Calculated properties

Q: What does DFT-PBEsol give for GdBi2O4Cl (P4/mmm) (-1% equibiaxial strain in (001))?
A: The lowest optical phonon at the zone centre (negative if imaginary) is 57.29 cm⁻¹.

Task: estimate the PET-OMat-S (machine-learned potential) result for HfMoCN (P3m1).
Answer: lowest optical phonon at the zone centre (negative if imaginary) 65.59 cm⁻¹

Task: estimate the rVV10 result for C5H3ClN2O2 (P1) (at 2 GPa).
Answer: lowest optical phonon at the zone centre (negative if imaginary) 74.15 cm⁻¹

Task: estimate the PET-MAD-S 1.6 (machine-learned potential) result for the lead mercury sulfide PbHgS2 (P4/mmm).
Answer: lowest optical phonon at the zone centre (negative if imaginary) 25.16 cm⁻¹

Task: estimate the SevenNet-l3i5 (machine-learned potential) result for MnFe2Al3 intermetallic (P4/mmm).
Answer: lowest optical phonon at the zone centre (negative if imaginary) 151.3 cm⁻¹

Task: estimate the PET-OMAD-S (machine-learned potential) result for the niobium vanadium oxide NbVO5 (Cc).
Answer: lowest optical phonon at the zone centre (negative if imaginary) 118.8 cm⁻¹

Q: What does GFN1-xTB (tight binding) give for RhPt8 intermetallic (I4/mmm)?
A: The lowest optical phonon at the zone centre (negative if imaginary) is 73.33 cm⁻¹.

Task: estimate the SevenNet-0 (machine-learned potential) result for Nb8Cu intermetallic (I4/mmm).
Answer: lowest optical phonon at the zone centre (negative if imaginary) 63.77 cm⁻¹